PBEsol on HSE06 geometries gives a Pt_Si center in Si (charge -1, spin 1/2, about C1 symmetry, nucleus: Si with 4 Si at 2.35 to 2.38 Å, 3.76 Å from the atom with the most spin) (remark: not the lowest state that a search found; the ground state is unsure) a net spin within the atom's Voronoi cell of 0.022 electrons.